crystal  symmetry  case  theory  volume [Å³/atom]
Ca2YS3  P-3m1, trigonal  -3% strain applied along the [0001] axis  mBEEF  22